DFT results

Task: estimate the r2SCAN+rVV10 result for rhombohedral K$_2$Sr$_2$Pt (R$\bar{3}$m).
Answer: mean atomic volume 51 Å³/atom

Q: What does the Bethe-Salpeter equation (on r2SCAN's bands) give for rhombohedral Ta$_2$O$_3$(SeO$_4$)$_2$ (R$\bar{3}$m)?
A: The total oscillator strength per unit volume of the lowest-energy bright exciton is 0.95 per nm³, the energy of the lowest singlet exciton relative to the lowest triplet is 98.6 meV, the first bright exciton's oscillator strength in its most strongly absorbed polarisation is 1.4 per nm³, the E$_b$^BSE (lowest singlet exciton) is 0.876 eV, the energy of the first bright exciton relative to the lowest singlet exciton is 67 meV and the splitting between the lowest singlet and the first non-dark singlet is 67 meV.